Computed values

monoclinic ZrO2 (P21/c), Cl on O's site next to Hf on Zr's site, charge 0, spin 1/2, on the O site with 3 Zr at a mean 2.09 Å, about C1 symmetry
functional: r²SCAN on HSE06 geometries
net unpaired spin on all chlorine atoms combined: 0.01 electrons
net unpaired spin on all hafnium atoms combined: 0.00 electrons
net unpaired spin on all oxygen atoms combined: 0.28 electrons
net unpaired spin on all zirconium atoms combined: 0.71 electrons

gaseous GeCl2, name: germanium dichloride
functional: binary-encounter-Bethe (BEB) theory on G0W0 levels//ωB97X-D3(BJ)
remark: not checked against measurements
kiz (Maxwellian, Te = 2 eV): 2.6e-16 m³/s
kiz (Maxwellian, Te = 3 eV): 2.3e-15 m³/s
kiz (Maxwellian, Te = 5 eV): 1.6e-14 m³/s
kiz (Maxwellian, Te = 10 eV): 8e-14 m³/s